{"formula": "V₄O₉", "sg": "Pnma, #62", "xc": "r2SCAN meta-GGA", "shear modulus of elasticity [GPa]": 48.1, "Young's modulus of elasticity [GPa]": 127}
{"formula": "Ti₂Sn", "sg": "P6₃/mmc, #194", "xc": "r2SCAN meta-GGA", "shear modulus of elasticity [GPa]": 67, "Young's modulus of elasticity [GPa]": 169}
{"formula": "ZnAlSbTe", "sg": "Pmn2₁, #31", "xc": "r2SCAN meta-GGA", "shear modulus of elasticity [GPa]": 28, "Young's modulus of elasticity [GPa]": 72}
{"formula": "LiCaLaH₆", "sg": "P3, #143", "xc": "r2SCAN meta-GGA", "shear modulus of elasticity [GPa]": 30, "Young's modulus of elasticity [GPa]": 69}
{"formula": "rock-salt YBi", "sg": "Fm-3m", "xc": "r²SCAN+rVV10", "shear modulus of elasticity [GPa]": 37, "Young's modulus of elasticity [GPa]": 92}
{"formula": "HfTi₃C₄", "sg": "Pm3̄m, #221", "xc": "r2SCAN meta-GGA", "shear modulus of elasticity [GPa]": 190, "Young's modulus of elasticity [GPa]": 455}
{"formula": "Co₂GaAl", "sg": "Fm3̄m, #225", "xc": "r2SCAN meta-GGA", "shear modulus of elasticity [GPa]": 118, "Young's modulus of elasticity [GPa]": 290}
{"formula": "Nb₂Cr₂C₃", "sg": "P4/mmm, #123", "xc": "DFT (PBEsol)", "shear modulus of elasticity [GPa]": 164, "Young's modulus of elasticity [GPa]": 393}
{"formula": "CaGa₂", "sg": "P6₃/mmc, #194", "case": "ISPIN = 1", "xc": "r2SCAN meta-GGA", "shear modulus of elasticity [GPa]": 48.2, "Young's modulus of elasticity [GPa]": 112}
{"formula": "B20 rhodium silicide", "sg": "P2₁3, #198", "xc": "r2SCAN meta-GGA", "shear modulus of elasticity [GPa]": 95, "Young's modulus of elasticity [GPa]": 253}
{"formula": "CuAlSeS", "sg": "Pmm2, #25", "xc": "r²SCAN+rVV10", "shear modulus of elasticity [GPa]": 34, "Young's modulus of elasticity [GPa]": 89}
{"formula": "Hf₃Pt₃Sb₄", "sg": "I4̄3d, #220", "xc": "r2SCAN meta-GGA", "shear modulus of elasticity [GPa]": 54, "Young's modulus of elasticity [GPa]": 143}